Calculated properties

P in place of one Ta atom 4.2 Å below the Si-terminated TaSi2(10-12) surface, P relaxes off the site by rev-vdW-DF2 (remark: this method missed its lab check on pure metals; metastable, as a structure with a displaced host atom lies lower) → ΔE_sub (P from PH₃(g) − 3/2 H₂(g), Ta to Ta(s)) 3.45 eV
Si in place of one Ru atom 2.3 Å below the stepped Ru(10-15) surface by RPBE on rescaled rev-vdW-DF2 geometries (remark: the same calculation in rev-vdW-DF2 missed its lab check on pure metals) → E_sub (Si replacing Ru, solid Si and Ru as references) -0.92 eV, segregation energy ΔE_seg referenced to a like site 3.9 Å beneath the surface (negative values favour this site) -0.47 eV
As in place of one Nb atom 4.6 Å below the Nb(110) surface by RPBE on rescaled rev-vdW-DF2 geometries (remark: the same calculation in rev-vdW-DF2 missed its lab check on pure metals) → ΔE_sub (As from AsH₃(g) − 3/2 H₂(g), Nb to Nb(s)) -1.31 eV
P in place of one Mo atom 0.7 Å below the Mo(111) surface by BEEF-vdW on rescaled rev-vdW-DF2 geometries (remark: the same calculation in rev-vdW-DF2 missed its lab check on pure metals) → ΔE_sub (P from PH₃(g) − 3/2 H₂(g), Mo to Mo(s)) -1.58 eV, segregation energy ΔE_seg referenced to a like site 5.2 Å beneath the surface (negative values favour this site) -1.78 eV
Si_Ti in Ti(0001) (site depth 2.2 Å) by rev-vdW-DF2 (remark: this method missed its lab check on pure metals; magnetic, but relaxed without spin) → E_sub (Si replacing Ti, solid Si and Ti as references) -1.55 eV, segregation energy ΔE_seg referenced to a like site 4.5 Å beneath the surface (negative values favour this site) 0.19 eV
As substituting for one Rh atom in the first layer of the Rh(110) surface by BEEF-vdW on rescaled rev-vdW-DF2 geometries (remark: the same calculation in rev-vdW-DF2 missed its lab check on pure metals) → ΔE_sub (As from AsH₃(g) − 3/2 H₂(g), Rh to Rh(s)) -2.72 eV, segregation energy ΔE_seg referenced to a like site 5.2 Å beneath the surface (negative values favour this site) -1.78 eV
substitutional Si at a top-layer Al site of the Al/Ir-terminated IrAl(110) surface by RPBE on rescaled rev-vdW-DF2 geometries (remark: the same calculation in rev-vdW-DF2 missed its lab check on pure metals) → E_sub (Si replacing Al, solid Si and Al as references) 0.38 eV, segregation energy ΔE_seg referenced to a like site 4.4 Å beneath the surface (negative values favour this site) -0.55 eV
substitutional Ag at a top-layer Si site of the Si-terminated NiSi₂(111) surface by RPBE on rescaled rev-vdW-DF2 geometries (remark: the same calculation in rev-vdW-DF2 missed its lab check on pure metals) → E_sub (Ag replacing Si, solid Ag and Si as references) 0.52 eV, segregation energy ΔE_seg referenced to a like site 4.6 Å beneath the surface (negative values favour this site) -0.13 eV
substitutional Ga at the Si site 2.1 Å below the Ru/Si-terminated CsCl-type RuSi(110) surface by RPBE on rescaled rev-vdW-DF2 geometries (remark: the same calculation in rev-vdW-DF2 missed its lab check on pure metals) → ΔE_sub (Ga from GaH₃(g) − 3/2 H₂(g), Si to Si(s)) -0.46 eV, segregation energy ΔE_seg referenced to a like site 4.2 Å beneath the surface (negative values favour this site) 0.15 eV
silver substituting for a single silicon atom 0.6 Å beneath the nickel-terminated (100) surface of delta-Ni₂Si, lattice parameters b < a < c by rev-vdW-DF2 (remark: this method missed its lab check on pure metals; the clean slab may be magnetic) → E_sub (Ag replacing Si, solid Ag and Si as references) 2.42 eV
Al in place of one N atom 2.4 Å below the N-terminated ε-TaN(10-11) surface by rev-vdW-DF2 (remark: this method missed its lab check on pure metals; metastable, as a structure with a displaced host atom lies lower) → substitution energy (Al taken from solid Al, N returned to gaseous NH3 minus 3/2 H2) 6.71 eV, segregation energy ΔE_seg referenced to a like site 4.8 Å beneath the surface (negative values favour this site) -1.41 eV
Si-terminated IrSi(011) slab with Br substituted at one Si site 1.5 Å below the surface, lattice parameters b < a < c by rev-vdW-DF2 (remark: this method missed its lab check on pure metals; metastable, as the impurity lies over 1 eV lower away from the site) → substitutional formation energy E_f (μ_Br from gaseous HBr minus 1/2 H₂, μ_Si from bulk solid Si) 3.75 eV
Ti in place of one Ni atom in the top plane of the ferromagnetic Ni(100) surface by RPBE on rescaled rev-vdW-DF2 geometries (remark: the same calculation in rev-vdW-DF2 missed its lab check on pure metals) → substitution energy ΔE_sub (Ti source: solid Ti, Ni sink: bulk ferromagnetic Ni) -1.31 eV, segregation energy ΔE_seg referenced to a like site 5.2 Å beneath the surface (negative values favour this site) 0.11 eV
Ru substituting for one Ti atom at a depth of 4.7 Å in Si-terminated C54 TiSi₂(111), lattice constants ordered a < b < c by RPBE on rescaled rev-vdW-DF2 geometries (remark: the same calculation in rev-vdW-DF2 missed its lab check on pure metals; the clean surface is partly reconstructed) → E_sub (Ru replacing Ti, solid Ru and Ti as references) 0.60 eV
Hf_Pd in Pd(100) (site depth 1.9 Å) by RPBE on rescaled rev-vdW-DF2 geometries (remark: the same calculation in rev-vdW-DF2 missed its lab check on pure metals) → E_sub (Hf replacing Pd, solid Hf and Pd as references) -4.27 eV, segregation energy ΔE_seg referenced to a like site 3.9 Å beneath the surface (negative values favour this site) -0.24 eV
single Br-for-Si substitution 2.5 Å under the mixed Ni–Si termination of NiSi(111), lattice parameters b < a < c by BEEF-vdW on rescaled rev-vdW-DF2 geometries (remark: the same calculation in rev-vdW-DF2 missed its lab check on pure metals) → substitutional formation energy E_f (μ_Br from gaseous HBr minus 1/2 H₂, μ_Si from bulk solid Si) 3.24 eV, segregation energy ΔE_seg referenced to a like site 4.9 Å beneath the surface (negative values favour this site) -0.03 eV
C in place of one Si atom 1.9 Å below the Si-terminated NbSi2(10-12) surface, C relaxes off the site by BEEF-vdW on rescaled rev-vdW-DF2 geometries (remark: the same calculation in rev-vdW-DF2 missed its lab check on pure metals) → ΔEf(C_Si) vs. CH₄(g) − 2 H₂(g) and solid Si 3.30 eV, segregation energy ΔE_seg referenced to a like site 4.1 Å beneath the surface (negative values favour this site) -1.07 eV
Ti_Pt in Pt(111) (site depth 2.3 Å) by RPBE on rescaled rev-vdW-DF2 geometries (remark: the same calculation in rev-vdW-DF2 missed its lab check on pure metals) → E_sub (Ti replacing Pt, solid Ti and Pt as references) -4.13 eV, segregation energy ΔE_seg referenced to a like site 4.6 Å beneath the surface (negative values favour this site) -0.23 eV
Cu in place of one Co atom in the top plane of the ferromagnetic Co(0001) surface by r2SCAN+rVV10 on rescaled rev-vdW-DF2 geometries (remark: the same calculation in rev-vdW-DF2 missed its lab check on pure metals) → substitution energy ΔE_sub (Cu source: solid Cu, Co sink: bulk ferromagnetic Co) 0.16 eV, segregation energy ΔE_seg referenced to a like site 4.0 Å beneath the surface (negative values favour this site) -0.32 eV
Mg substituting for one Si atom at a depth of 4.4 Å in Si-terminated tetragonal MoSi₂(112) by BEEF-vdW on rescaled rev-vdW-DF2 geometries (remark: the same calculation in rev-vdW-DF2 missed its lab check on pure metals) → E_sub (Mg replacing Si, solid Mg and Si as references) 1.48 eV
single Cl-for-Rh substitution 2.3 Å under the mixed Al–Rh termination of RhAl(110) by BEEF-vdW on rescaled rev-vdW-DF2 geometries (remark: the same calculation in rev-vdW-DF2 missed its lab check on pure metals; metastable, as the impurity lies over 1 eV lower away from the site) → substitutional formation energy E_f (μ_Cl from gaseous HCl minus 1/2 H₂, μ_Rh from bulk solid Rh) 4.66 eV, segregation energy ΔE_seg referenced to a like site 4.3 Å beneath the surface (negative values favour this site) -0.93 eV
S in place of one Al atom in the top plane of the Al/Ni-terminated NiAl(110) surface, S relaxes off the site by rev-vdW-DF2 (remark: this method missed its lab check on pure metals) → ΔE for host + H₂S(g) → host with S replacing one Al + H₂(g) + Al(s) 0.54 eV, segregation energy ΔE_seg referenced to a like site 4.2 Å beneath the surface (negative values favour this site) -1.72 eV
Co/Si-terminated CoSi₂(110) with one Co atom 1.9 Å below the surface replaced by Ru by rev-vdW-DF2 (remark: this method missed its lab check on pure metals; metastable, as the impurity lies lower away from the site) → substitution energy ΔE_sub (Ru source: solid Ru, Co sink: bulk ferromagnetic Co) 0.83 eV, segregation energy ΔE_seg referenced to a like site 3.8 Å beneath the surface (negative values favour this site) -0.03 eV
ScSi(010) slab with one B atom substituted at the Si site 2.1 Å below its Sc-terminated surface, axes c < a < b by rev-vdW-DF2 (remark: this method missed its lab check on pure metals; run without spin, though it may be magnetic) → ΔE_sub (B from BH₃(g) − 3/2 H₂(g), Si to Si(s)) -0.12 eV